DFT results

crystal & symmetry & theory & remark & energy relative to the composition-weighted average of Li8HfO6 and Na8HfO6 in their R-3 forms [meV atom⁻¹] \\
\hline
NaLi7HfO6 & P1, triclinic & WC & doubtful: it includes the strain energy of another functional's geometry & 37.86 \\